{"formula": "(001)-oriented polar orthorhombic Hf0.5Zr0.5O2 (space group Pca2_1) between short-circuited titanium-terminated TiN(111) electrodes", "case": "8 cation planes thick, ordered alloy, rock-salt TiN strained to fit the film, abrupt single-domain model, polarization counted from cubic fluorite, with Ti in place of all the outermost cations at its top interface, polarized toward the top interface, planes counted from the interface that the polarization points away from", "xc": "r2SCAN+rVV10", "remark": "not checked against measurements; the film became distorted at an interface", "mean net Bader charge on the cations of cation layer 1 [e]": 2.19, "mean net Bader charge on the cations of cation layer 2 [e]": 2.67, "mean net Bader charge on the cations of cation layer 3 [e]": 2.67, "mean net Bader charge on the cations of cation layer 4 [e]": 2.67, "mean net Bader charge on the cations of cation layer 5 [e]": 2.67, "mean net Bader charge on the cations of cation layer 6 [e]": 2.66}
{"formula": "InMe2Cl adsorbed on α-cristobalite SiO2(101) with 4.9 single silanols per nm²", "case": "coverage 0.61 × 10¹⁴ cm⁻², molecular state", "xc": "RPBE-D3//r2SCAN+rVV10", "remark": "the same calculation in r2SCAN+rVV10 missed its lab check; counts from the monomer, though the vapour can be largely dimers", "binding energy to the surface (negative if bound) [eV]": -0.96}